Calculated properties

Calculations on HgMg3Se4 (P-43m) with optB86b-vdW (remark: without LO-TO splitting) yield a highest optical phonon frequency at Γ of 294 cm^-1.
With DFT (LDA), we obtain for NbMoSeTe3 (P3m1) a total magnetic moment per atom of 0.00 μB/atom.